DFT results

When ordered GaAs0.875P0.125 (space group F-43m, #216) is calculated with DFT-HSE06, the formation energy per atom is -0.46 eV per atom.